Simulation summary

GGA-PBEsol predicts that Y3Rh2ZnAu2 (Ama2, #40) has a formation energy from the elements of -0.75 eV atom⁻¹.
r2SCAN meta-GGA gives Ba5Ga2Al3Sn (P-6m2, #187) a formation energy from the elements of -0.54 eV atom⁻¹.
rMS-RPBEl predicts that La2YSn (P4/mmm, #123) (remark: doubtful: it includes the strain energy of another functional's geometry) has a formation energy from the elements of -0.49 eV atom⁻¹.
GGA-PBEsol gives FeCo7Pd4 (P3m1, #156) a formation energy from the elements of 0.10 eV atom⁻¹.
r2SCAN meta-GGA gives Cu2GeSeTe2 (Imm2, #44) a formation energy from the elements of -0.17 eV atom⁻¹.
rVV10 gives a 2D sheet of CrSeI (Pmmn, #59) (1 ML) a formation energy from the elements of -0.53 eV atom⁻¹.
DFT-LDA gives strontium orthostannate (P42/ncm, #138) (remark: doubtful: it includes the strain energy of another functional's geometry) a formation energy from the elements of -2.81 eV atom⁻¹.
GGA-PBEsol gives Mn2Pd6Ag (C2/m) (remark: not the ground state) a formation energy from the elements of -0.12 eV atom⁻¹.
DFT-LDA predicts that Zr2PtPdGa2 (P-6m2) (remark: doubtful: it includes the strain energy of another functional's geometry) has a formation energy from the elements of -0.87 eV atom⁻¹.
GGA-PBEsol gives CoPtNi2Al2 (P4mm) a formation energy from the elements of -0.44 eV atom⁻¹.
PET-OMAD-S (machine-learned potential) gives HfZr2 (Cmcm, #63) a formation energy from the elements of 0.00 eV atom⁻¹.
PET-OMat-S (machine-learned potential) gives Cs2BaCd2Te4 (C2/m, #12) a formation energy from the elements of -1.02 eV atom⁻¹.
vdW-DF-C09 predicts that ZnCu3O4 (Pm-3m) has a formation energy from the elements of -0.99 eV atom⁻¹.
WC predicts that HfTi2N (Cmmm, #65) (remark: doubtful: it includes the strain energy of another functional's geometry) has a formation energy from the elements of -1.12 eV atom⁻¹.
GGA-PBEsol predicts that Nb2Te3 (C2/m, #12) has a formation energy from the elements of -0.47 eV atom⁻¹.
r²SCAN+D4 gives Bi3Sb3S2Te7 (P1, #1) (remark: doubtful: it includes the strain energy of another functional's geometry) a formation energy from the elements of -0.21 eV atom⁻¹.
HSE06 hybrid DFT predicts that BaPt2CuGa4 (R-3m, #166) (remark: doubtful: it includes the strain energy of another functional's geometry) has a formation energy from the elements of -0.62 eV atom⁻¹.
GGA-PBEsol predicts that Co5Ga4Al (P4/mmm, #123) has a formation energy from the elements of -0.39 eV atom⁻¹.
MACE-MPA-0 (machine-learned potential) predicts that Fe4CoGa (Cm, #8) has a formation energy from the elements of -0.08 eV atom⁻¹.
GGA-PBEsol gives Cs3RbF8 (Immm, #71) a formation energy from the elements of -1.77 eV atom⁻¹.
r2SCAN meta-GGA predicts that La6AlCrO2 (Fm-3m) has a formation energy from the elements of -1.30 eV atom⁻¹.
HSE06 hybrid DFT predicts that CeRh2Ge2 (I4/mmm, #139) (remark: doubtful: it includes the strain energy of another functional's geometry) has a formation energy from the elements of -1.23 eV atom⁻¹.
PET-OMat-S (machine-learned potential) gives B2 SmRh a formation energy from the elements of -0.70 eV atom⁻¹.
HSE06 hybrid DFT gives Gd2YZn6Al6 (Fmmm, #69) a formation energy from the elements of -0.43 eV atom⁻¹.
DFT-LDA predicts that SnGeSSe3 (P21/m) (remark: doubtful: it includes the strain energy of another functional's geometry) has a formation energy from the elements of -0.27 eV atom⁻¹.
PET-OMat-S (machine-learned potential) gives Rb2TeSe2 (Cmc21, #36) a formation energy from the elements of -0.83 eV atom⁻¹.
SCAN gives Os2AlInO8 (P-1) (remark: doubtful: it includes the strain energy of another functional's geometry) a formation energy from the elements of -1.66 eV atom⁻¹.
PET-MAD-S 1.6 (machine-learned potential) predicts that AgCuIn2Te2S2 (Fmm2, #42) has a formation energy from the elements of -0.46 eV atom⁻¹.
GGA-PBEsol gives SnPb3GeSi (Cm, #8) a formation energy from the elements of 0.26 eV atom⁻¹.
rev-vdW-DF2 predicts that WIrO4 (Cmmm, #65) (remark: doubtful: it includes the strain energy of another functional's geometry) has a formation energy from the elements of -1.53 eV atom⁻¹.
MS2 predicts that ScCu5 (F-43m, #216) (remark: doubtful: it includes the strain energy of another functional's geometry) has a formation energy from the elements of -0.16 eV atom⁻¹.
HSE06 hybrid DFT gives Hf6Re2WPt3 (Cmmm) a formation energy from the elements of -0.78 eV atom⁻¹.